DFT results

La2NbO8Ta (space group C2, #5), As-on-O substitution (site 1 of 4), 1 in every 16 substituted; HSE; calculated occupied-unoccupied gap: 1.573 eV; net magnetic moment of the simulation cell (spin only): 1 μB; highest spin moment of any atom: 0.372 μB
RhSn2 (space group Fm-3m); MACE-MPA-0 (machine-learned potential); longitudinal sound velocity v_l (polycrystalline): 3.720 km s⁻¹; speed of sound (shear waves, polycrystal): 1.722 km s⁻¹; elastic Debye temperature θ_D: 207.0 K
AsLaNZn(11-20) surface (space group P63mc, #186), 8.0-Å-thick slab; HSE (remark: doubtful: it includes the strain energy of another functional's geometry); surface energy γ: 0.7 J/m²
S5Se3Sn3W (space group Cm, #8), neutral W antisite on the Sn site (next to 5 S and 1 Se), 24 atoms/cell; rev-vdW-DF2; density of states N(E) averaged over approximately E_F ± 0.4 eV: 0.266 states/eV per atom
Li4Si2Se3S3 (space group P1); HSE; orientationally averaged effective hole mass (harmonic average): 0.879 m_e
Ti6NbVCo8 (space group I4/mmm); GGA-PBEsol; calculated bandgap energy: 0.0 eV
Ta2WN3 (space group P3), Sb substituting for W, 1 in 6; optB88-vdW (remark: doubtful: it includes the strain energy of another functional's geometry); ΔE_sub: 3.0 eV
ZrSeTe, sheet; BEEF-vdW; electron affinity: 5.1 eV